| Compound | System | Functional | Remark | Result |
|---|---|---|---|---|
| Ti(0001) bearing 3.4 terrace Cl per nm² | etch step *TiCl + *Cl → TiCl2(g) (the Ti is an adatom, and takes Cl from the terrace), cell area 1.19 nm² | transition-state theory on r2SCAN+rVV10 | not checked against measurements; r2SCAN+rVV10's magnetism here may be an artefact; the products lie above the transition state | log10 k for crossing the barrier at 25 °C (k in s⁻¹) 9.4; log10 k for crossing the barrier at 250 °C (k in s⁻¹) 10.7; log10 k for crossing the barrier at 600 °C (k in s⁻¹) 11.5 |
| SnO2 (P42/mnm) with Br on 3.12% of the O sites (1.7×10²¹ cm⁻³) | periodic array of neutral dopants, at the undoped r2SCAN lattice, site symmetry m, no spin-orbit coupling | HSE06 on r2SCAN geometries | not checked against measurements; another form is close in energy, and other methods may prefer it | E_F − E_C (undoped host with the same number of electrons in jellium) 1.672 eV |
| a-Si3N4 (4.3 NH2/nm², 4.3 NH/nm²) vs. a-SiO2 (4.1 OH/nm²) | initial uptake of HfCl4 with no inhibitor, precursor partial pressure 10 Pa | transition-state theory on HSE06-D3(BJ)//r2SCAN+rVV10 (no better than guessing on published processes) | r2SCAN+rVV10 missed its lab check on sticking probabilities; first steps on ideal surfaces, not a film's selectivity; one patch of a glass that a learned potential made; the slab has a lower form; this approach missed its lab check on selectivity; uptake on Si3N4 may be too high | log10[uptake rate on Si3N4 / uptake rate on SiO2] at 150 °C 0.0; log10[uptake rate on Si3N4 / uptake rate on SiO2] at 250 °C 0.0; log10[uptake rate on Si3N4 / uptake rate on SiO2] at 350 °C 0.0 |
| CrB-type molybdenum monoboride | (010)-oriented single crystal, current in the (010) plane at 90° to [001], completely diffuse boundary scattering at the surfaces | r2SCAN + a Boltzmann size-effect model | not checked against measurements; its bulk resistivity comes from a calculation that missed its lab check | ρ_film (5 nm, 295 K) 25.4 μΩ cm; ρ_film (10 nm, 295 K) 20.7 μΩ cm; ρ_film (20 nm, 295 K) 18.4 μΩ cm |
| asymmetric 38.8° grain boundary (-8 -11 10)/(16 -5 -2) (Σ95) in CsCl-type NiAl | - | DFT (r2SCAN) | not checked against measurements | GBE 1.27 J/m^2 |
| gas-phase electron-impact dissociative ionization LaBr + e⁻ → La⁺ + Br + 2e⁻ | - | B2GP-PLYP-D3(BJ)//ωB97X-D3(BJ) | not checked against measurements; includes a large, rough spin-orbit shift; a ground state's spin is unsure; an atom's spin-orbit lowering may be too small | thermochemical threshold at 0 K 10.19 eV |
| H3PO4-mediated Si–O bond scission in the SiO2 model cluster Si(OSiH3)3-OSiH3 in water | 3 extra explicit H2O, [etchant] = 1 M, associative alternative to the lowest pathway found | ωB97M-V/SMD//B3LYP-D4 | this method missed its lab check | activation free energy at 25 °C (largest rise from the reactants or any earlier minimum) 87.5 kJ mol⁻¹ |
| silicon (100) surface in the 2×1 reconstruction with one fluorine atom at each end of every dimer | etch step F2(g) → F (on a further Si and a further Si) + F (on a further Si), with the surface's Si-Si parted (the first reaction of F2 near the Sn-Si back bond of (*Si)SnF3; once the site has reacted with 2 F2; Sn in place of the reacting Si atom), in-plane cell area of 1.18 nm² | r2SCAN+rVV10 | - | zero-point energy correction to the adsorption energy prior to reaction 0.02 eV; ΔZPE of reaction, from isolated reactants to product 0.06 eV |